{"compound": "InCoFeTi", "space_group": "F-43m", "system": "cell parameters taken from TiFeCoAl", "method": "PBEsol", "mean density of states in a window of roughly ±0.2 eV centred on EF [states/eV per atom]": 0.227, "mean Fermi speed [10⁵ m/s]": 2.538, "G_VRH [GPa]": 134.3, "VRH-averaged elastic modulus E [GPa]": 352.9, "second-order elastic constant C11 [GPa]": 468.3, "second-order elastic constant C12 [GPa]": 241.1}
{"compound": "Ni2CoFe3", "space_group": "C2/m", "system": "cell parameters taken from Fe3CoPd2", "method": "rVV10", "mean density of states in a window of roughly ±0.2 eV centred on EF [states/eV per atom]": 1.001, "spin polarisation near the Fermi level [%]": -66.83, "largest atomic spin magnetic moment [Bohr magnetons]": 2.703}
{"compound": "Au2BaSi", "space_group": "P63/mmc", "method": "PBEsol", "remark": "doubtful: the average over energy may be far from the value at the Fermi level itself, and can even change the other way", "mean density of states in a window of roughly ±0.2 eV centred on EF [states/eV per atom]": 0.446}
{"compound": "TaFeSr2O6", "space_group": "Fm-3m", "method": "AM05", "mean density of states in a window of roughly ±0.2 eV centred on EF [states/eV per atom]": 0.198, "spin polarisation near the Fermi level [%]": 9.44, "largest atomic spin magnetic moment [Bohr magnetons]": 3.921}
{"compound": "AlPbZnZr", "space_group": "Pmmm", "method": "r2SCAN", "mean density of states in a window of roughly ±0.2 eV centred on EF [states/eV per atom]": 0.439, "G_VRH [GPa]": 34.31, "VRH-averaged elastic modulus E [GPa]": 91.16, "Poisson's ratio from the Hill-averaged bulk and shear moduli": 0.329, "aggregate compressional wave velocity VP [km s⁻¹]": 4.028, "polycrystalline transverse sound velocity [km s⁻¹]": 2.035}
{"compound": "Ni5GaP", "space_group": "P4/mmm", "system": "+1.6% biaxial strain in the (100) plane", "method": "AM05", "mean density of states in a window of roughly ±0.2 eV centred on EF [states/eV per atom]": 0.192}
{"compound": "LiIr2AgO6", "space_group": "R3", "method": "mBEEF", "mean density of states in a window of roughly ±0.2 eV centred on EF [states/eV per atom]": 0.586}
{"compound": "Al2CuTi2", "space_group": "I4mm", "method": "HSE06", "mean density of states in a window of roughly ±0.2 eV centred on EF [states/eV per atom]": 0.380}
{"compound": "AgCoTi2", "space_group": "I4/mmm", "method": "LDA", "mean density of states in a window of roughly ±0.2 eV centred on EF [states/eV per atom]": 1.256, "largest atomic spin magnetic moment [Bohr magnetons]": 0.000}
{"compound": "TiZr2C2", "space_group": "P4/mbm", "method": "r2SCAN", "mean density of states in a window of roughly ±0.2 eV centred on EF [states/eV per atom]": 0.787}
{"compound": "B19 RhMo", "system": "uniaxially strained by -2.4% along [100]", "method": "LAK", "mean density of states in a window of roughly ±0.2 eV centred on EF [states/eV per atom]": 0.810, "mean Fermi speed [10⁵ m/s]": 4.949}
{"compound": "copper monosulfide (CuS)", "space_group": "R3m", "method": "PBEsol", "mean density of states in a window of roughly ±0.2 eV centred on EF [states/eV per atom]": 0.743}